Ag2C3S3 [P-1, No. 2] by r²SCAN -> computed bandgap 0.0 eV
LiCa2AgCl6 [R3, No. 146], under 1.5 GPa pressure by LAK -> computed bandgap 4.5 eV